Task: estimate the r²SCAN result for Au3P11 (Cm, monoclinic).
Answer: mean phonon frequency (Au) 62 cm-1 and mean phonon frequency (P) 309 cm-1

Task: estimate the r2SCAN + spin-orbit coupling result for free holes in Ti3Sc4O12 (P1, triclinic).
Answer: Seebeck coefficient at 600 K (doping 1e+18 per cm³) 794 μV/K, Seebeck coefficient at 600 K (doping 1e+19 per cm³) 596 μV/K, Seebeck coefficient at 600 K (doping 1e+20 per cm³) 398 μV/K and Seebeck coefficient at 600 K (doping 1e+21 per cm³) 202 μV/K

Q: What does r²SCAN give for Sr2Cu3O4Br2 (I4/mmm) (at 300 K)?
A: The frequency below which heat is carried (50%) is 66 cm-1 and the frequency below which heat is carried (90%) is 278 cm-1.

Q: What does HSE06 + spin-orbit coupling give for Zr2FePtSb2 (I-42d)?
A: The undoped Seebeck coefficient (900 K) is 34 μV/K.